Simulation summary

formula & system & method & remark & adsorption-induced dipole moment per cell, positive if its positive end points away from the surface [e Å] & ZPE correction to the adsorption energy [eV] & harmonic entropy change of adsorption, ΔS$_{ads}$(250 °C, 1 bar) [J/(mol K)] \\
\hline
α-cristobalite SiO2(101) with 4.9 Si-H per nm² & tricarbonyl(trimethylenemethane)ruthenium adsorbed, 1.63 nm² cell & r²SCAN+rVV10 & - & 0.12 & 0.01 & -171 \\
amorphous Si$_3$N$_4$ with 4.3×10¹⁴ cm⁻² NH$_2$ and 4.3×10¹⁴ cm⁻² NH & MoOF4 adsorbed, 1.16 nm² cell & r²SCAN+rVV10 & an electron probably moves on adsorption; one patch of a glass that a learned potential made; the slab has a lower form & -0.48 & 0.06 & -174 \\